DFT results

Task: estimate the PBEsol+D3(BJ) result for monoclinic Cd3 S1 Se2 Te1 Zn1 in #6 (remark: doubtful: it includes the strain energy of another functional's geometry).
Answer: energy of mixing from Cd4Se2STe and Zn4Se2STe in the Pmm2 structure 5.109 meV/atom